formula, theory, remark, log10 of an upper bound on the high-pressure rate constant in s⁻¹ at 200 °C, log10 of an upper bound on the high-pressure rate constant in s⁻¹ at 300 °C, log10 of an upper bound on the high-pressure rate constant in s⁻¹ at 400 °C
the gas-phase reaction BiCl2Br → BiCl2 + Br, a collision-limit estimate on r²SCAN-D4//PBE0-D3(BJ), not checked against measurements, -11.9, -7.0, -3.5
gas-phase reaction GaF3(AsH3) → GaF3 + AsH3, a collision-limit estimate on ωB97M-V//PBE0-D3(BJ), not checked against measurements, 9.3, 10.6, 11.5
gas-phase reaction VPhCl3 → VCl3 + Ph, a collision-limit estimate on ωB97M(2)//PBE0-D3(BJ), not checked against measurements, -7.5, -3.0, 0.3
the gas-phase reaction SiMe3(SiCl3) → SiMe3 + SiCl3, a collision-limit estimate on PBE0-D3(BJ), not checked against measurements, -17.5, -11.0, -6.5